DFT-HSE06 run on K2InBiBr6 (R3) finished: calculated electronic band gap = 1.98 eV
DFT (LDA) run on Ge2S3Te (P3m1) finished: V/N = 20.4 Å3/atom
LDA+SOC run on MnS2 (P63mc) finished: density of states within about 0.2 eV of the Fermi energy = 0.650 states/eV per atom, maximum spin magnetic moment on a single atom = 2.600 μB, maximum on-site orbital magnetic moment (absolute value) = 0.003 μB [measured: MnS2 (Pa-3): ordered moment 5 μB (for Mn, 4.2 K)]
PET-OMat-S+D3(BJ) (machine-learned potential) run on cubic CaH3Li (Pm-3m) finished: wavenumber of the lowest-lying optical phonon at the Brillouin zone centre (negative if imaginary) = 313.2 1/cm